DFT results

Compound, Space group, Functional, 900 K conductivity-to-relaxation-time ratio (undoped) [×10¹⁸ per Ω m s]
SiAsS, P1̄, r2SCAN+SOC, 0.00085